Computed values

The Rh(Zr) defect in baddeleyite (zirconia) (charge 0, spin 1/2, about C1 symmetry, nucleus: Zr with 7 O at 2.07 to 2.27 Å, 3.61 Å from the atom with the most spin) was studied in DD-PBE0 on HSE06 geometries (remark: hardly checked against measurements for such a metal; the isotropic part is numerically unsure by about 3 MHz; the isotropic part lacks core polarization), where its ⁹¹Zr isotropic hyperfine coupling constant equals -3.78 MHz.